When dilithium disulfide (LiS) (F4̄3m, #216) is calculated with r2SCAN+D3(BJ), the heat of formation is -0.4 eV per atom. We ran rev-vdW-DF2 on ReWS₂Te₂ (P3̄m1, #164) and found that its heat of formation is -0.3 eV per atom.